Simulation summary

compound; symmetry; case; theory; computed energy separation between the highest filled and lowest empty states [eV]
orthorhombic In2Ga3As4Sb; F222; substitutional Zn impurity at the In site (Zn_In), 1 of 6 replaced; HSE06; 0.000
trigonal Sr3Cu2Zn2Sb4 (strontium copper zinc antimonide); P-3m1; substitutional Mg impurity at the Cu site (Mg_Cu), 1 of 8 replaced; HSE06; 0.000
orthorhombic In4As3Sb; Pmm2; substitutional S impurity at the As site (S_As) (site 2 of 2), 1 of 12 replaced; LDA; 0.000
triclinic InGaB2As4; P1; substitutional Ge impurity at the Ga site (Ge_Ga), 1 of 4 replaced; LDA; 0.000